Computed values

## Pb2CdSTe2 (P-3m1)
PET-MAD-S 1.6 (machine-learned potential) results
volume: 29.9 Å³/atom

## Ir4SnPb3 (Imm2)
MACE-MPA-0 (machine-learned potential) results
volume: 21.3 Å³/atom

## CuCrSnSe4 (Imma)
DFT (PBEsol) results
volume: 21.5 Å³/atom

## Mn2GaB2 (Cmmm)
DFT (PBEsol) results
volume: 9.1 Å³/atom

## Ag3PS3 (R3c)
DFT (PBEsol) results
volume: 20.0 Å³/atom

## delta-Ni2Al3 (P-3m1)
MEAM (force field) results
volume: 14.0 Å³/atom

## Ti6In2O (Fm-3m)
r2SCAN+rVV10 results
volume: 15.9 Å³/atom

## SrCaMgAsSb (Cmc21)
PET-MAD-S 1.6 (machine-learned potential) results
volume: 29.4 Å³/atom

## LiGaPb2O6 (P-31m)
r2SCAN meta-GGA results
volume: 11.8 Å³/atom

## MnAlSi (I4mm)
DFT (PBEsol) results
volume: 11.9 Å³/atom

## MgLa2FeSe5S (P1)
MACE-MPA-0 (machine-learned potential) results
volume: 24.0 Å³/atom

## BaSe2S (P-421m)
r2SCAN meta-GGA results
volume: 28.1 Å³/atom

## MoSi2-type OsAl2
DFT (PBEsol) results
volume: 13.8 Å³/atom

## K4AgCl5 (I4)
DFT (PBEsol) results
volume: 28.2 Å³/atom

## calcium tetraboride (CaB4) (Pnma)
DFT (PBEsol) results
volume: 9.7 Å³/atom

## Ti6CuGa2 (P-62m)
PET-MAD-S 1.6 (machine-learned potential) results
volume: 16.1 Å³/atom